When Pb2Nb3Ta3 (R32, #155) ((0001) plane strained biaxially by -1.2%) is calculated with PET-OMAD-S (machine-learned potential), the energy relative to the unstrained cell is 2.300 meV/atom and the mean in-plane stress, positive in tension is -1.740 GPa.
When AlGaN2 (P3m1, #156) (biaxially strained by +1% in the (0001) plane, cell otherwise fixed) is calculated with BLYP, the energy relative to the unstrained cell is 3.013 meV/atom and the mean in-plane stress, positive in tension is 4.263 GPa.
When SnGeO4 (P2/c) (-1.2% biaxial strain in the (100) plane) is calculated with GGA-PBEsol, the energy relative to the unstrained cell is 2.981 meV/atom and the mean in-plane stress, positive in tension is -3.853 GPa.
We ran r²SCAN+rVV10 on HfZr3Se8 (P-3m1) (+1% biaxial strain in the (0001) plane) and found that its energy relative to the unstrained cell is 2.201 meV/atom and its mean in-plane stress, positive in tension is 1.358 GPa.
When Ti3HfO8 (Cm, #8) ((001) plane strained biaxially by -2.25%) is calculated with GGA-PBE (remark: doubtful), the energy relative to the unstrained cell is 10.71 meV/atom.
We ran DFT-LDA on Ge4S2SeTe (Pm) (+3% biaxial strain in the (001) plane, other dimensions held) and found that its energy relative to the unstrained cell is 11.55 meV/atom, its mean in-plane stress, positive in tension is 2.834 GPa and its hole mass (harmonic mean over directions) is 0.760 m_e.
We ran PET-OMat-S (machine-learned potential) on FeMn3La4Si4 (Pmm2, #25) ((001) plane strained biaxially by -1.5%) and found that its energy relative to the unstrained cell is 2.572 meV/atom and its mean in-plane stress, positive in tension is -1.246 GPa.
We ran MACE-MPA-0 (machine-learned potential) on Ni4HfSrSi4 (C2/m, #12) (biaxially strained by +3% in the (010) plane, cell otherwise fixed) and found that its energy relative to the unstrained cell is 22.35 meV/atom and its mean in-plane stress, positive in tension is 7.501 GPa.
We ran MACE-MPA-0 (machine-learned potential) on WVN2 (Imm2, #44) (uniaxial ε_[001] = +2.4%, ε_⊥ = 0) and found that its energy relative to the unstrained cell is 8.996 meV/atom and its uniaxial stress, positive in tension is 12.19 GPa.
We ran PET-OMat-S (machine-learned potential) on AlGaSc2O6 (Cm, #8) ((100) plane strained biaxially by +2.4%) and found that its energy relative to the unstrained cell is 6.771 meV/atom and its mean in-plane stress, positive in tension is 3.944 GPa.
We ran GGA-PBE on AgInSeTe (I212121) (-2.4% biaxial strain in the (001) plane, other dimensions held) and found that its energy relative to the unstrained cell is 10.39 meV/atom and its mean in-plane stress, positive in tension is -2.285 GPa.
We ran GGA-PBE on Hg3K2Ge2S8 (C2, #5) ([001]–[010] shear strain: +3.38%) and found that its energy relative to the unstrained cell is 0.850 meV/atom and its shear stress is 0.290 GPa.
When Pb7S5Te2 (C2/m, #12) (uniaxial ε_[010] = +1.5%, ε_⊥ = 0) is calculated with GGA-PBEsol, the energy relative to the unstrained cell is 1.760 meV/atom and the uniaxial stress, positive in tension is 1.332 GPa.
We ran GGA-PBEsol on GaAlIn2O6 (Cm, #8) ((100) plane strained biaxially by -1.5%) and found that its energy relative to the unstrained cell is 4.513 meV/atom and its mean in-plane stress, positive in tension is -3.711 GPa.
When Y2Ni12As7 (P-6) (+1% biaxial strain in the (0001) plane) is calculated with PET-OMat-S (machine-learned potential), the energy relative to the unstrained cell is 1.852 meV/atom and the mean in-plane stress, positive in tension is 2.112 GPa.
When SnSi3CGe3 (Pmm2) (-3.6% biaxial strain in the (001) plane, other dimensions held) is calculated with r²SCAN (remark: doubtful), the energy relative to the unstrained cell is 35.40 meV/atom.
We ran PET-OMat-S (machine-learned potential) on an isolated sheet of Pt3Te2 (biaxially strained in plane by -2%) and found that its energy relative to the unstrained cell is 12.30 meV/atom and its mean in-plane stress, positive in tension is -3.962 N/m.
When BST50 (P4mm, #99) (uniaxial [100] strain of +1.2%) is calculated with PET-OMAD-S (machine-learned potential), the energy relative to the unstrained cell is 1.215 meV/atom and the uniaxial stress, positive in tension is 2.689 GPa.
We ran DFT-LDA on InGaSe2 (R3m) (+1.2% uniaxial strain along [11-20]) and found that its energy relative to the unstrained cell is 0.828 meV/atom and its uniaxial stress, positive in tension is 0.844 GPa.
We ran SevenNet-0+D3(BJ) (machine-learned potential) on In3Se2S (Cm, #8) ((001) plane strained biaxially by +1.5%) and found that its energy relative to the unstrained cell is 3.373 meV/atom and its mean in-plane stress, positive in tension is 1.206 GPa.
When α-tellurium dioxide ((001) plane strained biaxially by +1.6%) is calculated with GGA-PBE, the energy relative to the unstrained cell is 1.097 meV/atom and the mean in-plane stress, positive in tension is 0.949 GPa.
We ran PBE+D3(BJ) on YLaTe6 (Amm2, #38) ((001) plane strained biaxially by +0.8%) and found that its energy relative to the unstrained cell is 1.701 meV/atom and its mean in-plane stress, positive in tension is 1.125 GPa.
We ran Stillinger-Weber (force field) on HgCdTe2 (R3m, #160) (uniaxial ε_[0001] = +4.5%, ε_⊥ = 0) and found that its energy relative to the unstrained cell is 14.33 meV/atom and its uniaxial stress, positive in tension is 2.942 GPa.
We ran DFT-LDA on In4PAs2Sb (R3m, #160) ((0001) plane strained biaxially by +3%) and found that its energy relative to the unstrained cell is 17.24 meV/atom and its mean in-plane stress, positive in tension is 3.078 GPa.